Task: estimate the LDA result for Al3Ca2GaTe8 (space group C2, no. 5).
Answer: computed smallest direct gap 2.020 eV

Q: What does SevenNet-l3i5 (machine-learned potential) give for LuO6SbZr (space group P312, no. 149)?
A: The bulk modulus B is 147 GPa.